First-principles data

| compound | symmetry | system | theory | remark | result |
|---|---|---|---|---|---|
| TlSiO₃ | P3̄1m | - | DFT-HSE06 | - | calculated band gap 1.0 eV |
| TiV₂TaC₄ | Pmm2 | - | DFT-r2SCAN | - | D(E) averaged from about 0.2 eV below to about 0.2 eV above E_F 0.407 states/eV per atom |
| Hf2CuC | P63/mmc | - | DFT-PBEsol | - | elastic stiffness coefficient c33 202.6 GPa; elastic stiffness coefficient c44 26.62 GPa; ν_VRH 0.353; speed of sound (longitudinal, polycrystalline) 4.279 km s⁻¹; transverse sound velocity v_t of the polycrystalline aggregate 2.037 km s⁻¹; θ_D from elastic constants 276.5 K |
| HfMoNiSi2 | I-4m2 | - | PET-OMat-S (machine-learned potential) | - | formation energy per atom -0.4 eV atom⁻¹ |
| Pd₃PtGe₄ | Pm | - | DFT-PBEsol | - | mean atomic volume 16 A^3/atom |
| LuGaO3 | R32 | - | DFT (LDA) | - | formation energy per atom -2.9 eV atom⁻¹ |
| KAgCdS₂ | P2/c | - | DFT-r2SCAN | - | ε_s 9 |
| SrAl₂S₄ | I422 | - | PBEsol+SOC | doubtful | hole eff. mass (directional harmonic avg.) 1.333 m₀ |
| Pt₄Cu | I4/mmm | - | DFT-PBEsol | - | lowest optical-branch frequency at the BZ center (negative for an imaginary mode) 62.10 cm^-1 |
| ScAlCl₆ | C2 | - | r2SCAN+D3(BJ) | doubtful | conduction-band effective mass 3.03 m₀ |
| GaAl₃P₂As₂ | Pmm2 | at 1.5 GPa | r2SCAN50 | - | calculated band gap 4.1 eV |
| EuPtSn₂Si | I4mm | - | PET-OMat-S (machine-learned potential) | without LO-TO splitting | highest-frequency Γ mode without LO–TO splitting 370 cm^-1 |
| Bi₄SOSe₂Cl₄ | Cm | - | DD-RSH-CAM | - | calculated E_g^dir 2.512 eV |
| Mg₂Ni₄AsP₃ | Amm2 | - | MACE-MPA-0 (machine-learned potential) | without LO-TO splitting | highest-frequency Γ mode without LO–TO splitting 447 cm^-1 |
| TiNi₄Ga | F4̄3m | on the lattice of ZrNi4Ga | DFT-r2SCAN | - | mean nearest-neighbor separation 2.516 Å; mean distance between the titanium site and the 16 closest atoms 2.821 Å |
| NaLiSn₂I₆ | R3 | - | DFT (LDA) | - | hole eff. mass (directional harmonic avg.) 0.386 m₀ |